Within vdW-DF3-opt2, As4 Ba2 Mg2 Sr1 (C2/m) (remark: doubtful: it includes the strain energy of another functional's geometry) is found to have an energy of mixing from Ba3Mg2As4 and Sr3Mg2As4 in the C2/m structure of -11.69 meV/atom.